Calculated properties

Calculations on the (110) surface of BaMg in P4/mmm (12.2 Å film) with rev-vdW-DF2 (remark: doubtful: it includes the strain energy of another functional's geometry) yield a specific surface energy of 0.51 J m-2.

With HISS, we obtain for the Ge_Si defect in CrB-type SiY (1 out of 16) a density of electronic states g(E) within roughly 0.4 eV on either side of the Fermi level of 0.396 states/eV per atom.